[r²SCAN] Ir₂Sr₂O₇ (space group #227): modulus of rigidity = 83.4 GPa, Young's modulus E = 215 GPa, lateral contraction ratio ν = 0.29, theoretical density = 7.86 g/cm3, hydrostatic bulk modulus = 172 GPa, universal anisotropy index A^U = 0.24
[r²SCAN] GaTa₃Si (space group #65): modulus of rigidity = 127 GPa, Young's modulus E = 318 GPa, lateral contraction ratio ν = 0.25, theoretical density = 13.3 g/cm3, hydrostatic bulk modulus = 212 GPa, universal anisotropy index A^U = 0.16
[r²SCAN] InCuLa (space group #189): modulus of rigidity = 30.9 GPa, Young's modulus E = 80.3 GPa, lateral contraction ratio ν = 0.30, theoretical density = 7.47 g/cm3, hydrostatic bulk modulus = 65.6 GPa, universal anisotropy index A^U = 0.55
[r²SCAN] AlGa₃Ag₄La₂ (space group #115): modulus of rigidity = 28.0 GPa, Young's modulus E = 75.5 GPa, lateral contraction ratio ν = 0.35, theoretical density = 7.42 g/cm3, hydrostatic bulk modulus = 83.0 GPa, universal anisotropy index A^U = 1.1
[r²SCAN+U] β-MnB₄O₇: modulus of rigidity = 125 GPa, Young's modulus E = 315 GPa, lateral contraction ratio ν = 0.26, theoretical density = 3.71 g/cm3, hydrostatic bulk modulus = 221 GPa, universal anisotropy index A^U = 0.14
[r²SCAN] CuZr₂La (space group #99): modulus of rigidity = 33.7 GPa, Young's modulus E = 87.1 GPa, lateral contraction ratio ν = 0.29, theoretical density = 6.78 g/cm3, hydrostatic bulk modulus = 70.3 GPa, universal anisotropy index A^U = 0.27
[r²SCAN] RuZr₅Sb₃ (space group #193): modulus of rigidity = 39.7 GPa, Young's modulus E = 107 GPa, lateral contraction ratio ν = 0.35, theoretical density = 7.98 g/cm3, hydrostatic bulk modulus = 118 GPa, universal anisotropy index A^U = 0.67
[r²SCAN] Sr2Ag3In6 (space group P-62m): modulus of rigidity = 20.0 GPa, Young's modulus E = 53.0 GPa, lateral contraction ratio ν = 0.32, theoretical density = 6.80 g/cm3, hydrostatic bulk modulus = 49.8 GPa, universal anisotropy index A^U = 0.02
[r²SCAN] SrHfO3 (space group P4/mbm): modulus of rigidity = 106 GPa, Young's modulus E = 262 GPa, lateral contraction ratio ν = 0.24, theoretical density = 7.61 g/cm3, hydrostatic bulk modulus = 163 GPa, universal anisotropy index A^U = 0.14; vs observed: SrHfO3 (orthorhombic perovskite, Pnma): shear modulus 87.9 GPa (ceramic, 298 K, 91% dense, ultrasonic pulse-echo); SrHfO3 (perovskite): density 7.74 g/cm³ (from unit-cell volume); SrHfO3 (perovskite, Pnma): Young's modulus 194 GPa
[r²SCAN] DyVB4 (space group Pbam): modulus of rigidity = 206 GPa, Young's modulus E = 470 GPa, lateral contraction ratio ν = 0.14, theoretical density = 7.13 g/cm3, hydrostatic bulk modulus = 216 GPa, universal anisotropy index A^U = 0.17
[r²SCAN] Bi4MgO8 (space group P-1): modulus of rigidity = 43.0 GPa, Young's modulus E = 111 GPa, lateral contraction ratio ν = 0.29, theoretical density = 8.29 g/cm3, hydrostatic bulk modulus = 78.1 GPa, universal anisotropy index A^U = 0.95
[r²SCAN] SnGa₃Zn₄Ca₂ (space group #115): modulus of rigidity = 30.4 GPa, Young's modulus E = 78.4 GPa, lateral contraction ratio ν = 0.29, theoretical density = 5.61 g/cm3, hydrostatic bulk modulus = 62.1 GPa, universal anisotropy index A^U = 0.11